{"formula": "As2 Li2 Sn1", "sg": "I-42d", "xc": "r²SCAN", "magnetic moment [μB per atom]": 0.00}
{"formula": "Ba5 Ga5 Sn1", "sg": "P-6m2", "xc": "r²SCAN", "magnetic moment [μB per atom]": 0.00}
{"formula": "tungsten hexaiodide", "sg": "P-31m", "xc": "rev-vdW-DF2", "magnetic moment [μB per atom]": 0.00}
{"formula": "Na1 Pb1 Sb1", "sg": "P63mc", "xc": "r²SCAN+rVV10", "magnetic moment [μB per atom]": 0.00}
{"formula": "CuPSe3", "sg": "R-3", "xc": "r²SCAN", "remark": "the magnetic order is undecided", "magnetic moment [μB per atom]": 0.00}
{"formula": "Bi1 Cu1 O3", "sg": "R3c", "xc": "r²SCAN", "magnetic moment [μB per atom]": 0.00}
{"formula": "Os1 Pt1 W1", "sg": "Ama2", "xc": "r²SCAN", "magnetic moment [μB per atom]": 0.00}
{"formula": "Mg2 N3 Sb1", "sg": "Cmcm", "xc": "r²SCAN+rVV10", "magnetic moment [μB per atom]": 0.00}
{"formula": "ordered Sn0.5Ge0.5Te", "sg": "P4/mmm", "xc": "vdW-DF3-opt2", "magnetic moment [μB per atom]": 0.00}
{"formula": "Li3 O4 U1", "sg": "Pm-3m", "xc": "r²SCAN+U", "magnetic moment [μB per atom]": 0.00}
{"formula": "Tb1 Tl8", "sg": "I4/mmm", "xc": "r²SCAN", "remark": "4f moments left out", "magnetic moment [μB per atom]": 0.00}
{"formula": "Li1 Sb1 Sr1", "sg": "P-6m2", "xc": "r²SCAN+rVV10", "magnetic moment [μB per atom]": 0.00}
{"formula": "Ca2MgMoO6", "sg": "P21/c", "xc": "r²SCAN+U", "magnetic moment [μB per atom]": 0.00}
{"formula": "K6 O5 Zn2", "sg": "I-42m", "xc": "r²SCAN", "magnetic moment [μB per atom]": 0.00}
{"formula": "Te3Cl2", "sg": "P21/c", "xc": "r²SCAN+D4", "magnetic moment [μB per atom]": 0.00}
{"formula": "O4 Sn1 Ti1", "sg": "I41md", "xc": "r²SCAN", "magnetic moment [μB per atom]": 0.00}